First-principles data

Crystal & Space group & System & Method & Remark & Result \\
\hline
β-SiC & - & Sc incorporated on the Si sublattice, most stable geometry for each charge state & DD-r2SCAN & the spin is unsure; not checked against measurements & algebraically smallest eigenvalue of P_ij, the elastic dipole tensor, in the +1 charge state with E_F at the valence-band edge (positive if the crystal expands) 13.1 eV; intermediate principal value of the force dipole tensor (elastic dipole, positive for dilation of the crystal) in the +1 charge state, E_F at the valence band top 13.3 eV; P_max(q = +1, E_F = E_VBM), largest eigenvalue of the elastic dipole tensor (positive = expansion) 14.1 eV \\
α-quartz SiO2 & P3221 & Zr on Si's site next to interstitial O, in its lowest form at each charge & HSE06 & the supercell may bias an open shell's anisotropy; not checked against measurements & algebraically smallest eigenvalue of P_ij, the elastic dipole tensor, in the -1 charge state with E_F at the valence-band edge (positive if the crystal expands) 1.6 eV; intermediate principal value of the force dipole tensor (elastic dipole, positive for dilation of the crystal) in the -1 charge state, E_F at the valence band top 7.6 eV; P_max(q = -1, E_F = E_VBM), largest eigenvalue of the elastic dipole tensor (positive = expansion) 10.8 eV \\